First-principles data

According to HSE06 hybrid DFT, vanadium on the Si site paired with Mg on the Si site in 4H-CSi has a binding energy Eb for (Mg_Si-V_Si)^+ formed from Mg_Si^0 + V_Si^+ (positive = bound) of 0.55 eV, a binding energy Eb for (Mg_Si-V_Si)^0 formed from Mg_Si^- + V_Si^+ (positive = bound) of 0.90 eV, a binding energy Eb for (Mg_Si-V_Si)^- formed from Mg_Si^- + V_Si^0 (positive = bound) of 1.27 eV and a binding energy Eb for (Mg_Si-V_Si)^2- formed from Mg_Si^2- + V_Si^0 (positive = bound) of 0.39 eV.
According to r2SCAN meta-GGA, a (010) slab of AlK2LiP2 in Ibam (K termination above P) (remark: The ionisation energy lies outside the usual range, so it may be wrong) has a surface energy σ of 0.2 J/m².
At the DD-RSH-CAM level, Cr on the W site (Cr_W) in N3WY in C2/c shows a (-/2-) thermodynamic transition level above the valence band edge of 2.12 eV and a (-/2-) thermodynamic transition level below the conduction band edge of 1.62 eV.
According to r2SCAN+rVV10, the (-111) surface of C2H12F6N2O6P2U2 in P-1 (ending in H over HF, from the bulk band edges) has an E_vac − E_VBM of 4.8 eV.
At the r2SCAN+rVV10 level, a (001) slab of HfTe3 in P21/m (2 Te termination above Hf) shows a vacuum work function of 5.0 eV.
At the r2SCAN+rVV10 with HSE06 band edges level, Se vacancy in BaSrSn2Se4 in P2/m (site 2n at 0.26 0.5 0.26) (remark: further charges may be stable; By its imaginary polar vibration the perfect crystal would distort at 0 K, and these numbers are for the undistorted form) shows a zero-phonon transition energy for hole capture by the q = 0 defect of 0.91 eV, a relaxation energy E_rel (hole capture, initial charge 0) of 0.54 eV, an average vibrational quantum for hole capture by a center of charge 0 of 10 meV, a HR factor S, lower limit (h⁺ capture, charge state 0) of 56.1 and a classical barrier for nonradiative hole capture in charge state 0 of 0.06 eV.
At the HSE06 hybrid DFT level, a Sn vacancy paired with Nb on the Sn site (Vac_Sn–Nb_Sn) in cassiterite (O2Sn) (remark: Nb_Sn–v_Sn can rearrange into a lower defect; v_Sn can rearrange into a lower defect) shows a binding energy Eb for (Nb_Sn-Vac_Sn)^2- formed from Nb_Sn^+ + Vac_Sn^3- (positive = bound) of 2.95 eV.
According to r2SCAN meta-GGA, a chemically disordered alloy of Nb3Te0.5Au0.5 in Pm-3n has an E_form of -0.2 eV/atom.